Calculated properties

[r2SCAN+rVV10] Bi₂Sb₄Te₃ in P-3m1: atomic volume = 33.1 Å3/atom
[r2SCAN+rVV10] Rh₄Mg₇Sb₇ in R3, spin-unpolarized: atomic volume = 22.3 Å3/atom
[r²SCAN] Cr₄Nb₂C₃ in P4/mmm, spin-unpolarized: atomic volume = 10.9 Å3/atom
[r2SCAN+rVV10] Mg₃Ca₆SiSb₂N₂ in P-3m1: atomic volume = 21.9 Å3/atom
[r2SCAN+rVV10] SbTe₃ in P1: atomic volume = 34.0 Å3/atom
[r2SCAN+rVV10] AgBi3 in Cmce: atomic volume = 28.4 Å3/atom
[r2SCAN+rVV10] BeZnTe₂ in I-42d: atomic volume = 25.1 Å3/atom
[r2SCAN+rVV10] Ag2TiSnO6 in Pn-3: atomic volume = 11.3 Å3/atom
[r2SCAN+U] VAl₂BeO₆ in Pnma: atomic volume = 8.6 Å3/atom
[r²SCAN] Ge2NbO6 in Cmcm: atomic volume = 10.1 Å3/atom
[r²SCAN] Fe13Zr2O20 in I-4: atomic volume = 11.0 Å3/atom
[r²SCAN] Be₃MgO₄ in P2₁: atomic volume = 7.8 Å3/atom
[r2SCAN+rVV10] BiIn3Te6 in P3m1: atomic volume = 34.4 Å3/atom
[r²SCAN] PtLi₂TeSe₅ in P-1, spin-unpolarized: atomic volume = 22.1 Å3/atom
[r²SCAN] LaZrO2 in P2/c: atomic volume = 17.9 Å3/atom
[r2SCAN+U] FeCuBaF₆ in P2₁/c: atomic volume = 14.0 Å3/atom
[r²SCAN] Nb₂LiO₄ in Pnnm: atomic volume = 11.2 Å3/atom
[r2SCAN+rVV10] MgGe₂Se₅ in P-1: atomic volume = 25.7 Å3/atom
[r2SCAN+U] Fe₃GeO₆ in Cm: atomic volume = 11.2 Å3/atom
[r2SCAN+rVV10] Cu₂Bi₂O₅ in R-3m: atomic volume = 13.5 Å3/atom
[r2SCAN+U] TiNi₃O₅ in P-1: atomic volume = 10.0 Å3/atom
[r²SCAN] Sr3HfO5 in Pnma: atomic volume = 15.9 Å3/atom
[r²SCAN] AlBN₂ in Pmc2₁: atomic volume = 9.6 Å3/atom
[r²SCAN] Tl2Hg2Te3 in R-3m: atomic volume = 34.9 Å3/atom